Computed values

When Sr2ThS4 (space group Pbam, No. 55) is calculated with r2SCAN+rVV10, the enthalpy of formation is -2.4 eV atom⁻¹.